compound, case, functional, remark, log₁₀ of the forward rate constant k_f (s⁻¹) at 200 °C, log₁₀ of the forward rate constant k_f (s⁻¹) at 300 °C, log₁₀ of the forward rate constant k_f (s⁻¹) at 400 °C, "common logarithm of the rate constant of the back reaction in s⁻¹ per site, at 300 °C and unit coverages"
N₂H₄* → NH₂NH* + H* on Mo(321) already carrying 12.6 × 10¹⁴ NH/cm², surface cell area 1.11 nm², harmonic transition-state theory on RPBE//rev-vdW-DF2, -, 7.1, 8.1, 8.8, -2.3
"loss of one H atom from adsorbed CH₃N(CH₂)CH₃ to the surface, forming CH₃N(CH₂)CH₂* and H*, on Al-terminated NiAl(100)", -, harmonic transition-state theory on rev-vdW-DF2, this method missed its lab check on barriers, 2.8, 4.4, 5.6, -2.0